Q: What does PBEsol give for cubic barium titanium oxide (biaxially strained by -1.5% in the (001) plane)?
A: The energy relative to the unstrained cell is 6.967 meV/atom and the mean in-plane stress, positive in tension is -5.758 GPa.

Q: What does PBE+SOC give for orthorhombic W2GeSi3 in Amm2, no. 38?
A: The density of states within about 0.2 eV of the Fermi level is 0.111 states/eV per atom.